First-principles data

formula; space group; method; total magnetic moment per atom [μB per atom]
RbPuSnS3; P21/m; r2SCAN+rVV10; 0.8
YFe6In6; #71; r²SCAN; 1.2
Ag3GeF9; #15; r²SCAN; 0.0
CeUBr2Cl4; #6; r2SCAN+U; 0.0
KMn(SO4)2; #12; r2SCAN+U; 0.0
Fe5Nb(PO4)6; #1; r2SCAN+U; 0.1
La5ScMg4; #123; r²SCAN; 0.0
CuZnCoF6; #15; r2SCAN+U; 0.0
FeCo14Zn; Amm2; r²SCAN; 1.7
Ra2MgNpO6; #225; r2SCAN+U; 0.0
V6GaSi; #38; r²SCAN; 0.0
Cr5Ir; #123; r²SCAN; 0.5
RaLa2FeS5; #140; r²SCAN; 0.0
Y2Fe2B2C; C2/m; r²SCAN; 0.0
Sc2FeCu; #123; r²SCAN; 0.3
Ba2InUO6; #87; r2SCAN+U; 0.0